First-principles data

formula & symmetry & case & functional & result \\
\hline
Ca$_{2}$TaMoO$_{6}$ & P2$_{1}$/c & evaluated at temperature T = 300 K & r²SCAN+U & lattice thermal conductivity 6.5 W/(m·K); isotope-pure lattice thermal conductivity (LTC) 6.5 W/(m·K); phonon thermal conductivity for a grain size of 100 nm 4.4 W/(m·K); lattice component of thermal diffusivity 2.4 mm²/s; volumetric specific heat at constant volume 2.66 MJ/(m³ K); anharmonic phonon line width in % of frequency (heat-capacity-weighted average) 1.9 \\
SrSF & Cmce & - & r²SCAN & one-dimensional r.m.s. amplitude of vibration of strontium atoms at 298 K 0.093 angstrom; one-dimensional r.m.s. amplitude of vibration of sulfur atoms at 298 K 0.104 angstrom; one-dimensional r.m.s. amplitude of vibration of fluorine atoms at 298 K 0.108 angstrom \\